crystal	symmetry	functional	remark	result
Y2MgZrO6	No. 14	r2SCAN + SOC	-	valence spin splitting 0.00 meV; valence spin splitting coefficient α 0.00 eV Å; conduction spin splitting 0.00 meV; conduction spin splitting coefficient α 0.00 eV Å
BaMn2Ru4O11	No. 15	r2SCAN+U	-	formation energy -1.70 eV/atom
MgAl2H8	No. 164	r2SCAN+rVV10	-	electron effective mass 0.83 m_e
NdMn2O5	Pbam	r2SCAN+U	4f levels left out; 4f moments left out	gap slope with pressure 4.5 meV/GPa; computed gap slope with log volume -0.73 eV; computed least direct gap slope with log volume -0.76 eV; log moment slope with log volume 0.32; hydrostatic bulk modulus 164 GPa
Tl4Y3PuSe8	No. 166	r2SCAN+rVV10	-	magnetic moment 0.00 μB/atom
K3Ba2OsO6	No. 12	r²SCAN	-	electron mass (at 15° from [101]) 2.9 m_e; electron mass (at 14° from [10−1]) 3.5 m_e; electron mass (along b) 6.2 m_e
Ba2NpPuO6	No. 12	r2SCAN+U	-	volume 17.0 Å³/atom
RaCuCmSe3	No. 63	r2SCAN+rVV10	-	nearest neighbours (Cu–Se) 2.46 Å; nearest neighbours (Cm–Se) 2.85 Å; nearest neighbours (Ra–Se) 3.33 Å
Mg2Ag2Zn3	No. 12	r²SCAN	-	shear modulus 23.8 GPa; Young's modulus 64.2 GPa; Poisson ratio 0.35; density 6.31 g/cm³; hydrostatic bulk modulus 66.6 GPa; universal anisotropy index 1.4
PbVO(PO4)	No. 2	r2SCAN+U	-	nearest neighbours (P–O) 1.53 Å; nearest neighbours (V–O) 1.95 Å; nearest neighbours (Pb–O) 2.25 Å
Ta5NbW6	No. 71	r²SCAN	-	interband ε2 (3 eV) 18; interband ε2 (5 eV) 22
K2AgPbBr6	P21/c	r2SCAN+rVV10	-	nearest neighbours (Ag–Br) 2.72 Å; nearest neighbours (Pb–Br) 2.88 Å; nearest neighbours (K–Br) 3.29 Å
Y5IrAu4	No. 123	r²SCAN	-	absorption of a small sphere in water (400 to 700 nm) 28 μm²/μm³; absorption of a small sphere in water (700 to 1350 nm) 6.7 μm²/μm³
Sc4CoIr2Zn	No. 166	r²SCAN	-	electrons per atom (filled shells, Zn 3d) 9.9; band centre from the Fermi level (filled shells, Zn 3d) -7.49 eV
C7H5N3O6	No. 2	r2SCAN+rVV10	-	electrons per atom (filled shells, C 2p) 2.8; band centre from the valence band top (filled shells, C 2p) -4.28 eV; electrons per atom (filled shells, H 1s) 0.7; band centre from the valence band top (filled shells, H 1s) -4.50 eV; electrons per atom (filled shells, O 2p) 4.3; band centre from the valence band top (filled shells, O 2p) -3.02 eV
Eu5Ta4O15	P-3m1	r²SCAN	-	computed band gap 0.00 eV